DFT results

1. Ag2Se2S in C2/m: DFT (PBEsol) E_f 0.01 eV per atom